Calculated properties

## AlBr4Cs [Pnma, #62], neutral Br vacancy (site 2 of 3), 24-atom supercell, elemental reference states
PBE+D4 results
remark: doubtful: it includes the strain energy of another functional's geometry
E_form: 3.53 eV

## Sn3Ge3N8 [Pm], neutral Sn-on-Ge antisite (site 3 of 3), 28-atom cell, from the pure elements
DFT-PBEsol results
E_form: 0.74 eV

## GaAlP2 [P-4m2], neutral P vacancy, 32-atom cell, from the pure elements
PET-OMat-S (machine-learned potential) results
E_form: 3.48 eV

## AsIn, neutral In vacancy, 32-atom simulation cell, In-rich chemical potentials
DFT-PBE results
E_form: 3.40 eV

## CoFe4Ni2Pd [Amm2, #38], neutral Fe antisite on the Pd site, 32-atom supercell, elemental reference states
vdW-DF results
remark: doubtful: it includes the strain energy of another functional's geometry
E_form: -0.24 eV

## ordered AlP0.5As0.5 [R3m, #160], neutral interstitial H, 28-atom supercell, elemental reference states
PET-OMat-S (machine-learned potential) results
E_form: 1.39 eV

## beta-HNi, neutral interstitial B, 32-atom simulation cell, H-rich chemical potentials
RPBE results
E_form: 0.91 eV

## CuLa2PdSb4 [P-4m2, #115], neutral Sb antisite on the Cu site, 32-atom supercell, elemental reference states
PET-OMAD-S (machine-learned potential) results
E_form: 0.97 eV

## Mo4S6TeSe [Cm], neutral S-on-Mo antisite (site 4 of 4), 24-atom cell, from the pure elements
PET-OMat-S+D3(BJ) (machine-learned potential) results
E_form: 4.84 eV

## Ga4Mn [Im-3m, #229], neutral Mn antisite on the Ga site, 30-atom simulation cell, Ga-rich chemical potentials
DFT-PBEsol results
E_form: 2.45 eV

## C2NbSi [P6_3mc, #186], neutral interstitial O, 32-atom supercell, elemental reference states
DFT-PBE results
E_form: -1.35 eV

## hcp Re, neutral interstitial H, 48-atom supercell, elemental reference states
rev-vdW-DF2 results
remark: doubtful: it includes the strain energy of another functional's geometry
E_form: 0.17 eV

## ordered W0.75Mo0.25Se2 [P-6m2, #187], neutral Se vacancy (site 1 of 4), 36-atom supercell, elemental reference states
r2SCAN+rVV10 results
remark: doubtful: it includes the strain energy of another functional's geometry
E_form: 3.22 eV

## GeSiN2O [Cc], neutral N interstitial, 30-atom cell, from the pure elements
MACE-MPA-0+D3(BJ) (machine-learned potential) results
E_form: 3.82 eV

## HgSeTeZn [R3m, #160], neutral Hg vacancy, 28-atom supercell, elemental reference states
PET-OMAD-S+D3(BJ) (machine-learned potential) results
E_form: 0.38 eV

## ordered Cd0.5Zn0.5Se [R3m, #160], neutral Se vacancy (next to 3 Cd and 1 Zn), +2% biaxial strain in the (0001) plane (cubic {111}), 28-atom supercell, referenced to the pure elements
DFT-PBEsol results
E_form: 2.33 eV

## LiBa3N [P63/mmc], neutral Li vacancy, 30-atom cell, from the pure elements
r2SCAN+rVV10 results
remark: doubtful: it includes the strain energy of another functional's geometry
E_form: 0.42 eV

## Ge3S4Se4Si [P1, #1], neutral S vacancy (site 4 of 4), 36-atom supercell, elemental reference states
DFT (LDA) results
E_form: 1.40 eV

## BC3Nb6 [C2, #5], neutral B antisite on the C site (next to 1 C and 8 Nb), 30-atom supercell, elemental reference states
DFT-PBEsol results
E_form: -1.18 eV

## MoS2Te2W [P-6m2, #187], neutral W vacancy, 24-atom supercell, elemental reference states
DFT-PBE results
remark: doubtful: it includes the strain energy of another functional's geometry
E_form: 5.28 eV

## Cu2CdSnO4 [P312], neutral Cu vacancy, 24-atom cell, from the pure elements
DFT-r2SCAN results
remark: doubtful: it includes the strain energy of another functional's geometry
E_form: 1.22 eV

## CIn2S [R3m, #160], neutral interstitial O, 28-atom supercell, elemental reference states
DFT-PBE results
remark: doubtful: it includes the strain energy of another functional's geometry
E_form: -0.21 eV

## HfSe4Ta [P-3m1, #164], neutral Ta vacancy, 24-atom supercell, elemental reference states
r2SCAN+D3(BJ) results
E_form: 3.23 eV

## ordered Hf0.5Zr0.5O2 [Pc, #7], neutral O vacancy (site 1 of 4), 24-atom supercell, elemental reference states
SevenNet-l3i5 (machine-learned potential) results
E_form: 6.62 eV

## MoSi2-type CuHf2 [I4/mmm, #139], neutral interstitial H, Cu-rich chemical potentials, 27 atoms per supercell, biaxial ε∥ = -0.8% in (001)
rev-vdW-DF2 results
remark: doubtful: it includes the strain energy of another functional's geometry
E_form: -0.30 eV

## ThCr2Si2-type As2BaRh2, neutral As vacancy, 25-atom supercell, elemental reference states
DFT-r2SCAN results
remark: doubtful: it includes the strain energy of another functional's geometry
E_form: 2.25 eV

## Zn5S3Se2 [Cm], neutral S vacancy (site 2 of 3), 30-atom cell, from the pure elements
AM05 results
remark: doubtful: it includes the strain energy of another functional's geometry
E_form: 3.52 eV

## Se5Te [P1, #1], neutral Se vacancy (site 1 of 5), 30-atom simulation cell, Te-rich chemical potentials
MACE-MPA-0 (machine-learned potential) results
remark: doubtful: it relaxed to a cell whose proportions differ from the given one's by over 8%
E_form: 0.68 eV

## Al8As2P3Sb3 [P3m1, #156], neutral Al antisite on the P site (site 3 of 3), 48-atom supercell, elemental reference states
DFT-PBE results
E_form: 3.52 eV

## MgZn2S2Se [P3m1], neutral Mg interstitial, under +1.5% of biaxial strain in the (0001) plane (on the ordered crystal's own axes), 24-atom cell, from the pure elements
DFT-PBE results
E_form: 1.50 eV

## CMo2N2Nb [P3m1, #156], neutral Mo vacancy (next to 6 N), 24-atom supercell, elemental reference states
DFT (LDA) results
remark: doubtful: it includes the strain energy of another functional's geometry
E_form: 2.70 eV

## 2H-AlCuO2, neutral Cu antisite on the Al site, 32-atom supercell, elemental reference states
DFT-PBEsol results
E_form: 6.53 eV